DFT results

When InBP2 [P-4m2] is calculated with PBE, the ΔH$_f$ is 0.06 eV/atom.

We ran PET-OMAD-S (machine-learned potential) on In$_2$Ga$_3$Al$_3$N$_8$ [Pm] and found that its ΔH$_f$ is -0.73 eV/atom.

When Ta$_3$Zn [Pmm2] is calculated with r²SCAN (remark: doubtful: it includes the strain energy of another functional's geometry), the ΔH$_f$ is 0.19 eV/atom.

When AuCuFe$_2$Bi$_2$ [P-4m2] is calculated with PBE, the ΔH$_f$ is 0.31 eV/atom.

We ran PBEsol on o-hafnium dioxide [Pca2$_1$] (remark: doubtful: it includes the strain energy of another functional's geometry) and found that its ΔH$_f$ is -3.54 eV/atom. Experiment gives HfO2 (monoclinic, P21/c) a formation enthalpy of -1140 kJ/mol (298 K).

When PbCaNbSnO$_6$ [F-43m] is calculated with SevenNet-0 (machine-learned potential), the ΔH$_f$ is -2.03 eV/atom.

We ran PBE on Li$_2$Be$_2$SiS [P4mm] and found that its ΔH$_f$ is -0.39 eV/atom.

We ran SevenNet-l3i5 (machine-learned potential) on GdFeCoGe2 [I-4m2] and found that its ΔH$_f$ is -0.58 eV/atom.

We ran r²SCAN on CoNi3Ag2Sn2 [Pm] (remark: doubtful: it includes the strain energy of another functional's geometry) and found that its ΔH$_f$ is 0.09 eV/atom.

We ran SevenNet-l3i5 (machine-learned potential) on Pd$_6$GeSi$_5$ [P4mm] and found that its ΔH$_f$ is -0.43 eV/atom.

When HfTi$_3$Si$_3$Ge [Pm] is calculated with PBEsol, the ΔH$_f$ is -0.80 eV/atom.

We ran AM05 on sodium tetrahydroborate [Cmcm] (remark: doubtful: it includes the strain energy of another functional's geometry) and found that its ΔH$_f$ is -0.26 eV/atom. Experimentally, NaBH4 (cubic, Fm-3m) has a formation enthalpy of -183.3 kJ/mol (298 K).

We ran PBE+U on K4Cr2O5 [C2/c] and found that its ΔH$_f$ is -1.80 eV/atom.

When hexagonal lanthanum(III) oxide is calculated with PBEsol, the ΔH$_f$ is -3.52 eV/atom. Measurements on it find a formation enthalpy of -428.5 kcal/mol (298 K).

When LaLuTa$_2$O$_8$ [P2] is calculated with PBEsol (remark: doubtful: it includes the strain energy of another functional's geometry), the ΔH$_f$ is -3.31 eV/atom.

We ran r2SCAN+rVV10 on Li$_4$CoZnIn$_2$ [R3m] (remark: doubtful: it includes the strain energy of another functional's geometry) and found that its ΔH$_f$ is -0.11 eV/atom.